DFT results

- SiH2I2 adsorbed on Ni/Si-terminated NiSi(111) precovered with 7.8 Ni per nm², 1.16 nm² cell: rev-vdW-DF2 (remark: the surface itself rearranges; an adsorbate has partly split; an adsorbed state may be short-lived; it may split as it lands) shortest I-Ni distance (adsorbate I, surface Ni) 2.52 Å, shortest Si-Ni distance (adsorbate Si, surface Ni) 2.29 Å, max. I-Si bond length (adsorbate) 3.08 Å, max. Si-H bond length (adsorbate) 1.50 Å